Relaxed structures from a DFT study of the aqueous cleavage of the Ti-N bond of Ti(OOH)(OH)2-NHTi(OH)3 (a cluster model of titanium nitride in peroxide) by HF with H3O⁺; 3 further explicit waters, its parts already together

They can include metastable forms and fragments. Learned potentials proposed many of the starting structures.

An intermediate (1 F, 17 H, 1 N, 11 O and 2 Ti atoms, charge +1, singlet), relaxed in B3LYP-D4 in a continuum of water:
32
pbc="F F F"
O -2.222 0.465 -1.383
O -2.443 1.33 -0.252
Ti -0.758 1.906 -0.914
O -1.222 2.931 -2.361
O 0.409 0.78 -2.381
N 0.277 0.525 0.351
Ti 0.165 -1.565 0.207
O 2.318 -1.396 1.554
O -1.371 -1.712 -0.43
O 1.248 -1.55 -1.338
F -0.876 3.17 0.437
O 1.271 2.869 -0.96
O -2.635 -0.071 2.219
O -0.499 -1.603 2.223
O 0.648 -3.642 0.606
H -1.952 -0.455 -0.989
H -0.786 3.008 -3.223
H 0.745 -0.116 -2.098
H -0.03 0.805 1.288
H 2.837 -2.215 1.524
H -2.697 0.61 2.907
H 1.719 2.772 -1.816
H 1.269 0.772 0.308
H -0.045 0.65 -3.229
H -1.312 -1.018 2.34
H 1.251 3.822 -0.773
H -2.578 0.424 1.371
H 2.927 -0.705 1.248
H 0.146 -1.354 2.904
H 2.212 -1.502 -1.233
H 0.431 -3.992 1.486
H 1.552 -3.94 0.41

The products' complex (1 F, 17 H, 1 N, 11 O and 2 Ti atoms, charge +1, singlet), relaxed in B3LYP-D4 in a continuum of water:
32
pbc="F F F"
O 1.271 -2.965 1.591
O 1.939 -1.733 1.261
Ti 0.301 -1.451 2.099
O -0.828 -1.253 0.523
O -1.088 -3.026 2.676
N 0.511 3.044 -2.368
Ti 0.886 0.908 -2.106
O 1.868 1.182 -0.516
O -1.035 1.203 -0.572
O 2.016 0.737 -3.281
F 0.799 -1.342 3.888
O 0.457 -1.117 -1.717
O -0.861 0.767 -3.45
O -1.47 -0.355 3.004
O 0.933 0.548 1.818
H 2.836 1.218 -0.54
H -1.636 -1.786 0.481
H -1.734 -2.76 3.351
H 1.348 3.6 -2.169
H -0.694 -3.858 2.986
H -1.109 0.348 -0.073
H -1.9 1.343 -0.984
H 0.217 3.277 -3.32
H 1.219 -1.718 -1.737
H -1.944 0.247 2.409
H -0.032 -1.28 -0.841
H -0.68 0.363 -4.314
H -1.651 0.32 -3.106
H -1.294 0.149 3.815
H -0.224 3.376 -1.736
H 0.262 1.219 2.017
H 1.317 0.794 0.912

The products' complex (1 F, 17 H, 1 N, 11 O and 2 Ti atoms, charge +1, singlet), relaxed in B3LYP-D4 in a continuum of water:
32
pbc="F F F"
O 0.977 -2.838 2.296
O 1.644 -1.583 2.023
Ti -0.176 -1.396 2.377
O -1.165 -1.249 0.774
O -1.678 -2.888 2.867
N -0.267 3.263 -2.08
Ti 0.449 1.219 -1.753
O 1.149 1.645 -0.046
O -1.723 1.114 -0.501
O 1.732 1.272 -2.773
F -0.491 -0.937 4.121
O 0.384 -0.836 -1.396
O -1.104 0.794 -3.232
O 2.671 -1.848 -0.538
O 0.146 0.672 2.128
H 2.091 1.854 0.048
H -1.871 -1.885 0.575
H -1.605 -3.273 3.757
H 0.42 3.952 -1.763
H -1.774 -3.641 2.26
H -1.829 1.86 0.108
H -1.65 0.319 0.078
H -0.442 3.453 -3.071
H 1.283 -1.222 -1.173
H 3.422 -1.248 -0.666
H -0.197 -1.084 -0.627
H -0.894 0.125 -3.904
H -1.957 0.534 -2.843
H 2.416 -1.743 0.408
H -1.139 3.462 -1.581
H 0.626 1.096 2.857
H 0.549 1.038 1.269

The reactants' complex (1 F, 17 H, 1 N, 11 O and 2 Ti atoms, charge +1, singlet), relaxed in B3LYP-D4 in a continuum of water:
32
pbc="F F F"
O 2.456 0.03 -0.305
O 2.768 -1.341 -0.665
Ti 1.08 -1.117 -1.437
O 1.547 0.029 -2.9
O 0.746 -2.555 -2.447
N -0.633 0.11 -1.135
Ti -0.582 1.743 0.061
O -2.153 2.59 -0.206
O -0.438 1.169 1.769
O 0.847 2.713 -0.373
F 2.015 2.361 -2.739
O -2.229 -1.745 0.848
O 0.3 -1.953 0.309
O 2.001 0.06 2.2
O -2.512 -0.036 3.009
H 2.301 0.017 0.721
H 1.232 -0.192 -3.791
H 1.02 -2.903 -3.31
H -0.911 0.428 -2.072
H -2.298 3.422 -0.686
H -1.205 0.793 2.279
H 1.295 2.705 -1.257
H 1.818 1.333 -2.821
H -2.733 -2.564 0.966
H -2.4 -1.202 1.652
H -1.41 -0.472 -0.792
H 0.743 -2.716 0.711
H -0.673 -1.958 0.576
H 2.581 0.684 2.662
H 1.105 0.483 2.189
H -3.336 0.473 3.085
H -2.342 -0.386 3.898

The reactants' complex (1 F, 17 H, 1 N, 11 O and 2 Ti atoms, charge +1, singlet), relaxed in B3LYP-D4 in a continuum of water:
32
pbc="F F F"
O -0.497 -1.835 -1.606
O 0.446 -2.261 -0.59
Ti -1.061 -1.652 0.362
O -2.073 -3.135 0.648
O -0.225 -1.701 2.069
N -0.705 0.428 0.581
Ti 1.177 1.393 0.798
O 0.737 2.83 1.44
O 1.073 1.912 -1.189
O -2.455 0.778 -2.415
F 0.172 0.175 -2.74
O 2.354 -0.379 -0.167
O 3.258 1.898 0.944
O 1.368 0.215 2.486
O -2.888 -0.828 -0.369
H -0.121 -0.947 -2.079
H -2.981 -3.225 0.98
H 0.774 -0.622 2.438
H -1.231 0.696 1.42
H 1.205 0.642 3.342
H 0.743 1.218 -1.86
H -2.568 1.722 -2.225
H -0.245 -2.526 2.578
H 1.751 -1.12 -0.41
H 2.847 -0.165 -0.974
H -1.166 0.937 -0.18
H 3.939 1.207 0.986
H 3.533 2.609 1.545
H -3.532 -1.498 -0.65
H 0.659 2.761 -1.414
H -1.495 0.662 -2.607
H -2.791 -0.188 -1.142
